Calculations on a (001)-oriented surface of RuSi2Ta2 [#12] (7.9 Å thick film) with DFT-LDA yield a theoretical band gap of 0.00 eV.
Calculations on ordered Zr1.5Ti0.5TaGe2 [#38] with DFT (PBEsol) yield a theoretical band gap of 0.00 eV.
Calculations on a (110) slab of Ga2NP (film thickness ~9 Å, plane indexed on the ordered lattice) with DFT (PBEsol) yield a theoretical band gap of 1.37 eV.
Calculations on the (100) surface of RaFAt [P4/nmm] (9.6 Å film) with HSE06 hybrid DFT yield a theoretical band gap of 3.59 eV.
Calculations on FeGeMn [#59] with PBEsol+DMFT yield a theoretical band gap of 0.00 eV.
With HSE06 hybrid DFT, we obtain for a (11-20)-oriented surface of ordered Sr0.375Ca0.625 [#166] (10.0 Å thick film) a theoretical band gap of 0.00 eV.
Calculations on a (101)-oriented surface of AlBNb4 [#124] (7.7 Å thick film) with HSE06 hybrid DFT yield a theoretical band gap of 0.00 eV.
Calculations on a (11-20)-oriented surface of Au2Sb [#194] (10.4 Å thick film) with HSE06 hybrid DFT yield a theoretical band gap of 0.00 eV.
With HISS, we obtain for a (10-11)-oriented surface of Nb6Ni7 [#166] (8.2 Å thick film) a theoretical band gap of 0.00 eV.
Calculations on the (110) surface of Co4NiAl5 [P4/mmm] (4.0 Å film) with HSEsol yield a theoretical band gap of 0.00 eV.
With HSE06 hybrid DFT, we obtain for a (10-10)-oriented surface of AlCu3Ti2 [#194] (8.5 Å thick film) a theoretical band gap of 0.00 eV.
Calculations on BiTe3Y4 [#139] with HSE06 hybrid DFT yield a theoretical band gap of 0.00 eV.
With HISS, we obtain for ordered W0.8Mo0.2 [#87] a theoretical band gap of 0.00 eV.
Calculations on Al6As5P [#146] with DFT (PBEsol) yield a theoretical band gap of 1.64 eV.
Calculations on a (100) slab of CuIr2Nb (approximately 8 Å in thickness, {110}-oriented in the parent tetragonal frame, silver in place of the outermost copper) with HSEsol+SOC yield a theoretical band gap of 0.00 eV.
Calculations on AsNa3S4 [#31] with r²SCANh yield a theoretical band gap of 3.42 eV.